DFT results

(11-20) Zn5SSe2Te2 surface [#160], 6.1 Å thick by AM05 => ionization potential (IP) 5.37 eV
L10 FePd [P4/mmm], (110) surface, 7.7 Å film by AM05 => net spin moment 1.72 μB/atom
K2MoO4 [P-1], Ba substituting for K (site 2 of 2), 1 in 8 by r²SCAN => net μ_spin per cell 1 Bohr magnetons
La2InGaO6 [#148] by PBEsol => formation enthalpy -2.68 eV atom⁻¹